Computed values

TcIn<sub>22</sub>SiAs<sub>8</sub>Te<sub>24</sub> (Cm, monoclinic) by r²SCAN+rVV10 → energy of formation -0.3 eV/atom